Computed values

r2SCAN predicts that W₄UC₄ in P4/m has a μ_0M_s of 0.008 T and a spin polarization P at the Fermi energy of -9 %.